Computed values

r²SCAN on r²SCAN+rVV10 geometries run on amorphous HfO2 surface at a coverage of 6.7 OH per nm², intact adsorbed Mo(CO)6, coverage 0.84 per nm² (remark: one small patch, and a learned potential made the glass) finished: change in the vacuum energy level from the adsorbate-free to the adsorbate-covered surface = -0.02 eV